First-principles data

r²SCAN and r²SCAN+rVV10 predicts that monoclinic Cu(C4H4N2)(SCN) (space group #4) (remark: signs depend on the cell's orientation) has a Pockels coefficient (r32) of -5.94 pm/V, a Pockels coefficient (r22) of 4.16 pm/V, a Pockels coefficient (r43) of -3.31 pm/V, a Pockels coefficient (r12) of -2.17 pm/V, a Pockels coefficient (r61) of 2.01 pm/V and a Pockels coefficient (r52) of -1.21 pm/V.

r²SCAN and r²SCAN+rVV10 predicts that triclinic BaAg2GeSeS3 (space group #1) (remark: signs depend on the cell's orientation) has a Pockels coefficient (r32) of -1.70 pm/V, a Pockels coefficient (r31) of -1.35 pm/V, a Pockels coefficient (r13) of 1.10 pm/V, a Pockels coefficient (r51) of 0.94 pm/V, a Pockels coefficient (r23) of -0.85 pm/V and a Pockels coefficient (r52) of -0.57 pm/V.